DFT results

When Sm2NiGa9Ge2 in P4/nmm is calculated with DFT-r2SCAN, the volume-normalized absorption cross section of a small nanosphere in water (400–700 nm) is 10 μm²/μm³ and the volume-normalized absorption cross section of a small nanosphere in water (700–1350 nm) is 3.4 μm²/μm³. When IrCrSrP₂ in I4̄m2 is calculated with DFT-r2SCAN, the bulk modulus is 89 GPa. When NiCuTeO₆ in P4₂nm is calculated with r2SCAN+U, the formation energy from the elements is -0.94 eV atom⁻¹. We ran DFT-r2SCAN on Pd₃SrSi in Imma and found that its ε1 at 633 nm is 2.7 and its optical dielectric constant (imaginary part, 633 nm) is 19.